Simulation summary

formula & case & functional & remark & ε$_{def}$ − E$_{CBM}$ (occupied Kohn-Sham level), q = -1 [eV] \\
\hline
an O vacancy holding one H in amorphous InGaZnO4 & mean over 5 sites with 2 Ga + 1 Zn around the site & HSE & a learned potential made the glass; not checked against measurements; leaves out levels buried in the valence band; some of its traps are shallow in r2SCAN, and may ionise in a larger cell & -0.86 \\
an O vacancy holding one H in amorphous In-Ga oxide (In:Ga = 2:1) & mean over 3 sites with 2 In + 2 Ga around the site & HSE & a learned potential made the glass; not checked against measurements; leaves out levels buried in the valence band; some of its traps are shallow in r2SCAN, and may ionise in a larger cell & -0.81 \\
V_O containing one H in amorphous In_1Ga_3Zn_6O_x & mean over sites & r²SCAN & a learned potential made the glass; not checked against measurements; leaves out levels buried in the valence band, so may be too shallow; some of its traps are shallow in r2SCAN, and may ionise in a larger cell & -0.42 \\
V_O filled by one H in amorphous Ga-Zn-O, Ga:Zn = 2:1 & mean over sites & r²SCAN & a learned potential made the glass; not checked against measurements; leaves out levels buried in the valence band, so may be too shallow; some of its traps are shallow in r2SCAN, and may ionise in a larger cell & -0.98 \\